Within r2SCAN+rVV10, a surface Cu atom (bonded to 9 Cu, and to Al of the adsorbate; level with the adsorbate-free surface's top heavy atom; one of 2 alike) beside the adsorbed product of the step AlHMe2 → AlMe2* + H* on adsorbate-free Cu(111) (coverage 1.14 × 10¹⁴ cm⁻²) (remark: the product may have lower forms) is found to have a shortest bond length Cu-Cu of 2.49 Å, a longest bond length Cu-Cu of 2.56 Å and a bond length Cu-Al (to the adsorbate) of 2.64 Å.